Computed values

RbKCd2Cl4Br2 [#139]
functional: DFT (PBEsol)
remark: doubtful: the cell and its end members may not have kept one structure
mixing energy relative to KCdCl2Br and RbCdCl2Br in the P4/mmm structure: 0.095 meV per atom